At the transition-state theory on r²SCAN+rVV10 level, bis(ethylcyclopentadienyl)ruthenium adsorbed on a full inhibitor layer of benzaldehyde (bound by benzaldehyde → benzaldehyde*; 2.2 per nm²) on clean TiN (100) facet (A = 1.78 nm² per cell) (remark: not checked against measurements; with estimated vibrations) shows a k_B T² d ln k_des/dT for molecular desorption at 250 °C of 0.77 eV, a log10 A (s⁻¹), molecular desorption, 250 °C of 18.2, a log10(k_des/s⁻¹) for molecular desorption at 150 °C of 9.1, a log10(k_des/s⁻¹) for molecular desorption at 250 °C of 10.9 and a log10(k_des/s⁻¹) for molecular desorption at 350 °C of 12.0.